Calculated properties

a-InGaZnO$_{4}$ (low density, 5.24 g/cc), O atom (neighbours Zn at 1.82 Å (which has 3 O), Ga at 1.88 Å (4 O), Zn at 1.90 Å (4 O); 2.99 Å from the defect) at an O vacancy (charge 0; the missing O was bonded to 2 Ga and 1 Zn; nearest metals Ga at 1.6 Å, Ga at 1.7 Å, Zn at 2.6 Å, Ga at 3.3 Å and Zn at 3.5 Å) by r2SCAN with a full core hole (remark: such values missed their lab check; a learned potential made the glass) => O K-edge absorption onset shift relative to the same atom without the defect -0.70 eV, O K-edge NEXAFS centroid shift referenced to the same atom without the defect 0.15 eV